Computed values

crystal	case	functional	remark	quadrupole coupling C_Q of ¹⁷O [MHz]
amorphous In-Ga-Zn oxide (In:Ga:Zn = 1:1:2)	O atom (bonded to 1 In and 2 Zn; 2.99 Å from the defect) at interstitial H (charge +1; as a hydroxyl; nearest metals Zn at 2.2 Å, Zn at 2.5 Å, In at 2.6 Å, In at 2.8 Å and In at 2.8 Å)	HSE06 on r2SCAN geometries	such values missed their lab check; a learned potential made the glass	6.31